Computed values

β-ZrF4(100), reaction Zr* + 4 F* + CF3COOH(g) → Zr vacancy + ZrF3(CF3COO)(g) + HF(g) at a top Zr atom (originally bonded to 6 F), 1.54 nm² cell by ωB97M-V//r²SCAN+rVV10 (remark: r2SCAN+rVV10 missed its lab check on which materials etch) → total reaction energy per atom removed 3.75 eV
(11-20) surface of α-AlF3, reaction Al* + 3 F* + 2 CH4(g) → Al vacancy + AlF(CH3)2(g) + 2 HF(g) at a top Al atom (originally bonded to 5 F), 1.39 nm² supercell by r²SCAN+rVV10 (remark: this method missed its lab check on which materials etch) → total reaction energy per atom removed 8.08 eV
bulk ScF3 [Pm-3m], etch reaction ScF3(s) + 2 HCOOH(g) → ScF(HCOO)2(g) + 2 HF(g) by rev-vdW-DF2//r²SCAN+rVV10 (remark: only r2SCAN+rVV10 has a lab check's verdict) → total reaction energy per atom removed 2.94 eV
non-crystalline Al2O3 with 7.2 F atoms per square nanometre, reaction Al* + 3 F* + NH3(g) → Al vacancy + AlF3(NH3)(g) at a top Al atom (originally bonded to 2 O and 2 F), 1.11 nm² supercell by RPBE//r²SCAN+rVV10 (remark: not checked against measurements; one patch of a glass that a learned potential made; the surface is metastable, as it has a lower form) → total reaction energy per atom removed 0.26 eV
fluorine-terminated m-ZrO2(-111) with a F surface density of 18.0 nm⁻², reaction Zr* + 4 F* + 4 H2(g) → Zr vacancy + ZrH4(g) + 4 HF(g) at a top Zr atom (originally bonded to already come out onto the surface, 6.4 Å from its site, and has 6 F), rebuilt surface geometry, in-plane cell area 1.33 nm² by RPBE//r²SCAN+rVV10 (remark: r2SCAN+rVV10 missed its lab check on which materials etch; the surface has many rebuilt forms, and lower ones may exist; the surface is metastable, as it has a lower form) → total reaction energy per atom removed 10.02 eV
bulk NiCl2 crystal [R-3m], etch reaction NiCl2(s) + CH4(g) → NiCl(CH3)(g) + HCl(g) by HSE06-D3(BJ)//r²SCAN+rVV10 (remark: only r2SCAN+rVV10 has a lab check's verdict) → total reaction energy per atom removed 4.36 eV
δ-ZnCl2(100), reaction Zn* + 2 Cl* + 2 THF(g) → Zn vacancy + ZnCl2(THF)2(g) at a top Zn atom (originally bonded to 4 Cl), 1.82 nm² cell by r²SCAN+rVV10 (remark: not checked against measurements) → total reaction energy per atom removed 0.86 eV
non-crystalline HfO2 with 6.7 F atoms per square nanometre, reaction Hf* + 4 F* + 3 Ga(NMe2)3(g) → Hf vacancy + HfF(NMe2)3(g) + 3 GaF(NMe2)2(g) at a top Hf atom (originally bonded to 5 F and 1 O), 1.19 nm² supercell by ωB97M-V//r²SCAN+rVV10 (remark: r2SCAN+rVV10 missed its lab check on which materials etch; one patch of a glass that a learned potential made; the surface is metastable, as it has a lower form) → total reaction energy per atom removed 5.83 eV